DFT results

r²SCAN predicts that a Ga atom (bonded to 4 O; 2.24 Å from the defect) at an O vacancy (charge +2; the missing O was bonded to 3 Ga; nearest metals Ga at 1.4 Å, Ga at 2.2 Å, Ga at 2.4 Å, Ga at 3.4 Å and Ga at 3.5 Å) in amorphous ternary oxide containing indium and gallium in a mole ratio of 1 to 5 (remark: not checked against measurements; a learned potential made the glass; the structure isn't a minimum in HSE06; includes a lasting rearrangement of the glass; without the cell's charged background, about 0.2 eV higher per unit of positive charge; with the core hole its sign may differ) has a Ga 1s binding energy shift without final-state effects, relative to the Ga average in the defect-free film of 0.39 eV and an initial-state chemical shift of the Ga 1s XPS binding energy from the same atom's defect-free value of 0.36 eV.

r²SCAN predicts that a Ga atom (bonded to 5 O; 2.73 Å from the defect) at interstitial H (charge -1; as H on metal; nearest metals Ga at 1.6 Å, Ga at 2.7 Å, Ga at 3.2 Å, Ga at 3.2 Å and Zn at 3.4 Å) in amorphous ternary oxide containing gallium and zinc in a mole ratio of 5 to 1 (remark: not checked against measurements; a learned potential made the glass; usually not the lowest form at this charge; includes a lasting rearrangement of the glass; without the cell's charged background, about 0.2 eV higher per unit of positive charge; with the core hole its sign may differ) has a Ga 1s binding energy shift without final-state effects, relative to the Ga average in the defect-free film of -0.24 eV and an initial-state chemical shift of the Ga 1s XPS binding energy from the same atom's defect-free value of 0.01 eV.